NiBe5MgO8 (Immm) by AK13 → one-third of the trace of the high-frequency dielectric tensor 4.114, static refractive index n(0) averaged over directions 2.028
RbBrF2 (R-3m) by N12 → one-third of the trace of the high-frequency dielectric tensor 2.025, static refractive index n(0) averaged over directions 1.423, birefringence (ne − no) 0.189
Lu3YLa2O9 (P3m1) by r²SCAN+D3(BJ) → one-third of the trace of the high-frequency dielectric tensor 4.325, static refractive index n(0) averaged over directions 2.080
AlGa2N2P (Imm2) by GAM (remark: doubtful) → one-third of the trace of the high-frequency dielectric tensor 6.961, static refractive index n(0) averaged over directions 2.638